Simulation summary

Within PBEsol, Si: the Si(001) surface with 1 Br, 1 Cl, 1 Si and 1 H added, structure e2a55b is found to have an energy referenced to the starting point of -0.32 eV.